SnP₂S₆ [R3], isolated sheet, 2 layers thick by optB88-vdW → electron affinity 5.00 eV
(100)-oriented B₃NP₂ surface [Imm2], 6.0 Å thick by LAK → electron affinity 4.42 eV
Sb₂Te₃ [Pnma], isolated sheet, 2 layers thick by HSE03 → electron affinity 4.05 eV
AlN, sheet by HSE06@PBE → electron affinity 2.14 eV